Computed values

## otherwise adsorbate-free InP(110) surface, reaction C2H5* → H* + C2H4(g) (β-hydride elimination; the group's β H atom goes to a surface P atom that is bonded to its site) at two bonded surface atoms (In-C2H5 and bare P), 1.47 nm² simulation cell
r²SCAN+rVV10 results
remark: the reference surface relaxed to a lower form
q_Bader of the reacting P atom at the TS: -0.61 e
q_Bader of the reacting In atom at the TS: 0.99 e
q_Bader of the reacting H atom at the TS: -0.08 e